Relaxed structures from a DFT study of the reaction Si-O + HCl → Si-Cl + H-O of one molecule with one Si-O bond in amorphous Al2SiO5

They can include metastable forms, forms that only their symmetry keeps from distorting, and reference structures, such as a clean host or a free molecule. Many lattices were held, and may come from another functional. Learned potentials proposed many of the starting structures, and made any amorphous part.

A cell of the film after the gas was taken out (28 Al, 70 O and 14 Si atoms), relaxed in r2SCAN+rVV10:
112
Lattice="10.8393 -0.0528 -0.0692 -0.0423 11.0346 0.3796 -0.0398 0.3741 11.6081" pbc="T T T"
O 5.86 5.041 0.356
Al 4.596 9.573 0.432
O 4.1 0.244 0.524
Si 4.524 4.178 0.526
O 3.048 8.818 0.571
O 7.512 0.561 0.873
O 0.33 8.696 0.86
Al 9.804 9.71 0.891
O 6.295 7.517 1.02
O 10.243 0.276 1.077
Si 0.509 4.011 1.412
Si 1.772 8.944 1.544
O 10.195 2.894 1.766
O 0.222 5.517 1.752
O 1.85 3.324 1.948
O 7.093 2.944 2.028
O 8.596 9.086 2.042
O 5.484 9.649 1.983
Al 6.877 8.641 2.141
Si 10.204 1.346 2.218
Si 7.302 1.389 2.184
O 4.501 3.9 2.191
O 1.632 10.299 2.402
O 2.07 7.734 2.733
Al 4.49 10.99 2.702
O 3.342 1.253 3.024
Al 3.178 2.991 2.969
O 6.102 0.689 3.069
O 8.737 1.221 3.073
Al 6.113 3.888 3.064
Al 0.673 6.575 3.059
Al 1.937 0.166 3.464
O 0.26 1.027 3.617
O 6.768 5.347 3.592
O 10.289 7.43 3.719
Al 9.005 8.501 3.728
O 7.263 7.925 3.772
O 3.672 9.82 3.842
Al 3.398 8.03 3.943
O 4.82 7.062 3.995
O 1.571 5.508 4.099
O 5.629 2.838 4.407
Si 6.332 6.668 4.359
Al 9.374 0.562 4.675
O 3.15 3.536 4.726
O 9.047 9.861 4.821
Al 6.082 0.934 4.874
Si 2.022 4.686 5.351
O 7.785 1.135 5.582
O 5.491 10.273 5.603
O 2.119 10.891 5.576
Si 4.557 3.106 5.721
O 3.006 8.259 5.666
Al 3.684 9.965 5.73
O 6.784 6.512 5.949
O 4.743 1.474 5.995
O 5.157 4.529 6.238
O 0.923 3.959 6.275
O 2.831 5.645 6.417
O 10.295 11.112 6.5
Al 9.178 9.636 6.686
O 9.311 7.847 6.751
O 7.484 9.443 7.028
Al 1.12 10.718 7.032
Al 2.199 7.498 7.072
Al 7.526 7.653 7.133
Al 6.609 4.984 7.232
O 3.644 3.016 7.252
Al 5.787 9.88 7.339
Al 7.641 1.682 7.354
O 7.268 3.367 7.392
O 1.093 8.973 7.445
Al 3.701 1.112 7.486
O 3.951 10.342 7.527
O 1.902 1.018 7.641
O 0.729 6.505 7.59
Al 3.802 4.752 7.66
Al 0.934 4.781 7.82
O 6.322 0.377 7.864
O 5.787 8.133 7.939
Al 10.559 7.87 8.048
O 7.747 6.162 8.187
O 8.897 1.008 8.35
O 5.185 5.597 8.425
O 3.28 7.409 8.426
O 9.722 9.555 8.526
Si 4.788 7.185 8.816
O 0.149 3.413 8.896
O 2.404 4.718 8.858
Al 1.136 1.78 9.046
O 4.283 1.171 9.26
Si 5.804 0.505 9.419
O 9.936 7.083 9.476
Si 9.661 10.857 9.468
O 0.313 0.393 9.597
Si 8.608 6.244 9.598
O 6.772 1.598 10.024
O 8.957 4.715 9.966
Si 10.077 3.637 10.209
O 2.197 2.432 10.337
O 5.069 7.37 10.387
Al 2.197 4.244 10.525
O 5.54 10.174 10.604
O 7.651 6.847 10.726
O 9.466 2.339 10.798
Al 8.176 1.22 10.943
Al 3.752 1.778 10.883
O 8.895 10.604 10.949
O 0.488 4.29 11.281
O 4.608 3.172 11.351
Si 6.211 6.885 11.424
O 3.113 5.213 11.616
